Calculated properties

- hexagonal Ga$_4$SiC$_4$ (P6$_3$mc, no. 186), +1.5% biaxial strain parallel to (0001): LDA theoretical band gap 0.7 eV